DFT results

LaGaO3 perovskite, stress-free Pnma crystal, a ≤ b ≤ c along the pseudocubic cell edges by DFT (LDA) (remark: the same calculation in r2SCAN+rVV10 missed its lab check) -> wavenumber of the soft transverse optical phonon polarised along a 166 1/cm, frequency of the soft mode polarized along b 157 1/cm, wavenumber of the soft transverse optical phonon polarised along c 157 1/cm, fractional soft-mode contribution to ε_ion along a 0.33, relative weight of the soft mode in the phonon part of the permittivity (E ∥ b) 0.25, ratio of the soft-mode dielectric strength to the ionic permittivity along c 0.25
beta-Ga2O3 (C2/m), interstitial H next to interstitial H, charge 0, Cs symmetry, local vibrational mode: the 2nd highest of 4, mainly a rattling of the whole H2 molecule by RPBE at r²SCAN's lattice (remark: the structure may be metastable in r2SCAN) -> harmonic vibrational frequency 1148 1/cm
gaseous CH3C(CH3)NH, 10 Pa in 100 Pa N2 by unimolecular rate theory on ωB97M-V//PBE0-D3(BJ) (remark: this method missed its lab check on main-group rates; faster routes may be missing) -> log10 of an upper bound on the total one-step unimolecular decomposition rate in s⁻¹ at 100 °C -33.3, log10 of an upper bound on the total one-step unimolecular decomposition rate in s⁻¹ at 200 °C -22.3, log10 of an upper bound on the total one-step unimolecular decomposition rate in s⁻¹ at 300 °C -15.1, log10 of an upper bound on the total one-step unimolecular decomposition rate in s⁻¹ at 400 °C -10.1, lower bound on the temperature at which the total one-step unimolecular decomposition rate reaches 0.01 s⁻¹ 670 °C
hafnium cobalt silicide (HfCo2Si2) (I4/mmm), r²SCAN geometry by DFT-HSE06 -> ρ₀λ product along a (constant mean free path approximation) 18.3 ×10⁻¹⁶ Ω m², ρ₀λ product along c (constant mean free path approximation) 9.04 ×10⁻¹⁶ Ω m², resistivity × mean free path (constant MFP, based on direction-averaged conductivity) 13.6 ×10⁻¹⁶ Ω m²
ZrB2 (zirconium diboride) (P6/mmm), AlB2-type by RPBE -> a 3.187 Å, c-axis length 3.560 Å; vs lab value: a = 3.169, c = 3.532 Å (C32)
unpassivated Ru(0001) surface, reaction TiCl4 → TiCl3* + Cl* (dissociative adsorption), 1.01 nm² surface cell by r²SCAN+rVV10 (remark: other bonds change too) -> change in zero-point energy from the separated reactants to the product 0.00 eV
Au(111) with 0.9 Br/nm² on the terrace, etch step *AuBr + *Br → AuBr2(g) (the Au is an adatom, and takes Br from the terrace), 1.16 nm² surface cell by r²SCAN+rVV10 (remark: the open-shell product is less sure) -> ZPE(separated products) − ZPE(reactants) -0.02 eV
the gas-phase dissociative ionization e⁻ + RuF2(CO)2 → RuF(CO)2 + F⁺ + 2 e⁻ by B2GP-PLYP-D3(BJ)//ωB97X-D3(BJ) (remark: not checked against measurements; a ground state's spin is unsure) -> thermochemical reaction threshold ΔE(0 K) 20.54 eV
gaseous Te(SiH3)2⁻, doublet, anion of: bis(silyl)tellurium by ωB97X-D3(BJ) -> charge on the Te atom from Hirshfeld population analysis (HPA) -0.40 e, least positive Hirshfeld charge on one silyl ligand -0.39 e, most positive Hirshfeld charge on one silyl ligand -0.21 e, Hirshfeld N_α − N_β for the Te atom 0.34, lowest Hirshfeld spin population on one silyl ligand 0.05, highest Hirshfeld spin population on one silyl ligand 0.61
I atom elimination from SnF3I upon gas-phase electron capture to leave the SnF3⁻ anion by r²SCAN-D4//ωB97X-D3(BJ) (remark: not checked against measurements) -> thermochemical reaction threshold ΔE(0 K) -1.56 eV
TaCl5 on the hydroxylated (0001) surface of hexagonal La2O3 carrying 10.0 OH groups per nm², intact molecule, surface coverage 0.83 nm^-2 by r²SCAN+rVV10 (remark: not checked against measurements; one of several forms of this termination; the surface is metastable, as it has a lower form; a bond of the surface opens) -> E_slab+ads − E_slab − E_ads,free -4.16 eV
NiSi(010) surface step CH2(ad) → CH(ad) + H(ad) (Ni/Si-terminated, cell edges b < a < c) by harmonic transition-state theory on r²SCAN+rVV10//rev-vdW-DF2 (remark: the same calculation in rev-vdW-DF2 missed its lab check on barriers) -> 200 °C forward rate constant, log10(k/s⁻¹) 4.9, 300 °C forward rate constant, log10(k/s⁻¹) 6.3, 400 °C forward rate constant, log10(k/s⁻¹) 7.3, 300 °C reverse rate constant per site at unit coverages, log10(k/s⁻¹) 6.6
GdScO3 perovskite, (001) film at +3% biaxial strain, space group Cc, pseudocubic axes a ≤ b by r²SCAN+rVV10 (remark: not checked against measurements) -> mean polar off-centring of scandium along the a axis 0.142 Å, polar displacement parallel to b averaged over scandium sites 0.142 Å, mean polar off-centring of scandium along the c axis 0.117 Å, polarization P from ionic displacements and formal charges 62.0 μC cm⁻²
CoAl (cobalt aluminide) (Pm-3m), freestanding 0.55-nm-diameter nanowire oriented along the [100] direction, 6 atoms/cell, cell formula Al3Co3, 300 K, I ∥ wire axis by RPBE on rescaled PBEsol geometries (remark: not checked against measurements; its moments gain little, and may vanish with more k-points) -> Sharvin conductance 3.11 G₀, ballistic conductance normalised to cross-sectional area 0.975 ×10¹⁵ S/m², ballistic G/A as a fraction of the bulk value 2.09, conductivity ratio σ/σ_bulk assuming equal, constant relaxation times 1.66, majority-spin fraction of the ballistic conductance 49 %
amorphous InGaZnO4, In atom (bonded to 5 O; to 6 O without the defect; 2.59 Å from the defect) at an O vacancy (charge 0; the missing O was bonded to 3 In and 1 Ga; nearest metals Ga at 1.4 Å, In at 1.9 Å, In at 2.2 Å, In at 2.6 Å and Ga at 3.4 Å) by HSE06 on r²SCAN geometries (remark: such values missed their lab check, which had only other elements; a learned potential made the glass) -> ¹¹⁵In NQCC (C_Q) -153 MHz
Ga-site-doped GaN (P63mc, [Ge]/([Ge]+[Ga]) = 2.78%, N_Ge = 1.2×10²¹ cm⁻³), non-SOC calculation, ordered array of neutral impurities, host at its undoped r2SCAN lattice constants by TASK on r²SCAN geometries (remark: not checked against measurements) -> Fermi level position with respect to the conduction band edge (E_F − E_c) 1.320 eV
cassiterite (tin dioxide), N_{O}, q = -1, defect density 1×10²⁰ cm⁻³, without phonon-carrier scattering by PBEsol (partly with r²SCAN force constants) + T-matrix and Boltzmann transport (remark: the same calculation in r2SCAN missed its lab check on dopants that give free carriers; the defect's scattering is probably a little low) -> mean phonon scattering rate at 1.5 THz due solely to defect-induced IFC changes 0.085 ns⁻¹, mean phonon scattering rate at 2 THz due solely to defect-induced IFC changes 0.35 ns⁻¹, mean phonon scattering rate at 3 THz due solely to defect-induced IFC changes 23 ns⁻¹, mean phonon scattering rate at 4 THz due solely to defect-induced IFC changes 26 ns⁻¹, mean phonon scattering rate at 6 THz due solely to defect-induced IFC changes 34 ns⁻¹, mean phonon scattering rate at 8 THz due solely to defect-induced IFC changes 18 ns⁻¹
the reaction C2H2* → 2 CH* on Al/Ir-terminated IrAl(110) by rev-vdW-DF2 -> carbon–carbon distance in the transition structure (bond being broken) 2.18 Å, imaginary frequency of the transition state (magnitude, rigid slab) 316 1/cm, net atomic Bader charges summed over the adsorbate in the transition state -1.58 e, ZPE(TS) − ZPE(reactant state) -0.09 eV
polar orthorhombic (Pca21) Hf0.5Zr0.5O2 with Ti on 6.25% of the cation sites, (001) film at +1% biaxial strain, one quasi-random Hf15Zr15Ti2O64 cell by DFT-PBEsol (remark: not checked against measurements) -> average low-frequency dielectric constant at constant strain 28.1, static dielectric constant normal to the film at fixed strain 28.8, mean optical dielectric constant 5.45, clamped static relative permittivity along a (long axis) 23.8, clamped static relative permittivity along b 31.5, static dielectric constant along the polar c axis at fixed strain 28.8
amorphous TiO2 with 4.1 OH/nm², reaction C6H6N* + H* → aniline at a full inhibitor layer of aniline (bound by aniline + OH* → C6H6N* + H2O; 2.7 per nm²), 1.46 nm² supercell by transition-state theory on HSE06-D3(BJ)//r²SCAN+rVV10 (remark: r2SCAN+rVV10 missed its lab check on layers' densities and losses; one patch of a glass that a learned potential made; the loss may only thin the layer) -> log10 of net reaction events per site per second at 150 °C, disregarding competing reactions 0.4, log10 of net reaction events per site per second at 250 °C, disregarding competing reactions 3.8, log10 of net reaction events per site per second at 350 °C, disregarding competing reactions 6.1, log10 of net reaction events per site per second at 450 °C, disregarding competing reactions 7.7
wurtzite AlN with 16.7% Sc on the cation sublattice, the Sc atoms filling neighboring basal planes in turn, fully relaxed Al40Sc8N48 supercell by DFT-HSE06 -> ε_⊥^S (static, E ⊥ c) 8.65, static dielectric constant parallel to c at constant strain, ε_∥^S 9.96
gas-phase reaction BMe3(thf) → BMe3 + THF, thf: tetrahydrofuran by PBE0-D3(BJ) (remark: this method missed its lab check) -> BDE at 298 K 27.7 kJ mol⁻¹, ΔS of reaction at T = 298 K and p = 1 bar 188 J/(mol K)
CoSi2(111) (bare, Si-Co-Si termination), O atom (bonded to Mo, and to Si and Co of the surface; one of 2 alike) of intact adsorbed MoO2Cl2, adsorbate coverage of 0.91 per nm² by RPBE ΔSCF on r²SCAN+rVV10 geometries (remark: not checked against measurements; partly dissociated, with a bond stretched by over 18%) -> BE(O 1s) + Φ(adsorbate-free surface) − BE(O 1s, O bonded to Mo in MoO2Cl2 gas) -2.82 eV
strontium- and tin-codoped wurtzite AlN, with 8.33% and 8.33% of cation sites occupied, respectively, 0 GPa, Al40Sr4Sn4N48 quasirandom supercell, single configuration by r²SCAN+rVV10 (remark: the same calculation in HSE06 missed its lab check) -> calculated VBM–CBM gap (counting any defect levels) 2.22 eV